First-principles data

crystal; symmetry; system; theory; result
tin(IV) sulfide; I41/amd; In-on-Sn substitution (InSn), substituted fraction x = 1/8; r2SCAN+rVV10; "net spin magnetization integrated over the cell 1 μ_B; max. atomic spin moment ms 0.113 μ_B"
Nb1 O4 Ti1; -; (100)-oriented film, approximately 10 Å in thickness, {110}-oriented with respect to the parent tetragonal axes; PBEsol+U; electron work function 4.81 eV